Within optB86b-vdW, WOBr2 in C2/m is found to have a cell volume per atom of 21.6 Å³ per atom.

Cu2P2SeS in #9 was studied in hybrid DFT (HSE06), where its calculated energy gap equals 1.42 eV.